Calculated properties

a mean-field microkinetic model on r2SCAN+rVV10//rev-vdW-DF2 (worse than guessing on published processes) predicts that thermal atomic layer deposition of Ru on Ru(0001) using RuH<sub>2</sub>(PF<sub>3</sub>)<sub>4</sub>, O<sub>2</sub> and NH<sub>3</sub>, pulsed in that order (doses: 10 Pa for 2 s then 100 Pa for 10 s then 100 Pa for 10 s, with 5 s purges) (remark: this model missed its lab check; no growth of Ru, with solid RuO2 favoured; that may be false, as this functional puts deposition too far uphill) has a net Ru growth per cycle (300 °C) of 0.00 atoms/nm².